Simulation summary

LAK + Landauer transport run on high-Σ asymmetric grain boundary in fcc Cu (Σ75, 52.2°, planes (3 4̄ 0)/(2 1̄1 10)) with interstitial S, site ranked 45 of 62 from the most stable by a learned potential, 1.04 solute atoms per nm² (remark: the same calculation in r2SCAN missed its lab check on pure metals' clean boundaries; the solute changed the boundary's structure) finished: RA_doped − RA_clean = 0.112 fΩ m², AR = 0.314 fΩ m², ⟨R⟩, average electron reflection probability = 26.8 %, area-normalized Landauer conductance = 0.8534 ×10¹⁵ S/m²
PBEsol + Landauer transport run on Mg at the (310)[001] Σ5 STGB of bcc Mo, substituting for Mo, 3.19 solute atoms per nm² (remark: the same calculation in r2SCAN missed its lab check on pure metals' clean boundaries; may not be converged) finished: RA_doped − RA_clean = 0.335 fΩ m², AR = 0.973 fΩ m², ⟨R⟩, average electron reflection probability = 55.2 %, area-normalized Landauer conductance = 0.5673 ×10¹⁵ S/m²
PBEsol + Landauer transport run on Cu-decorated (101̄2)[12̄10] symmetric tilt grain boundary in hcp Ru, substituting for Ru, 5.84 solute atoms per nm² (remark: the same calculation in r2SCAN missed its lab check on pure metals' clean boundaries; may not be converged) finished: RA_doped − RA_clean = 0.034 fΩ m², AR = 0.578 fΩ m², ⟨R⟩, average electron reflection probability = 50.1 %, area-normalized Landauer conductance = 0.8652 ×10¹⁵ S/m²